Simulation summary

[r2SCAN meta-GGA] Cu₂Al₂Te₃S (C2): formation energy = -0.53 eV per atom
[r2SCAN meta-GGA] CaPbTe₂ (I4₁/amd): formation energy = -1.20 eV per atom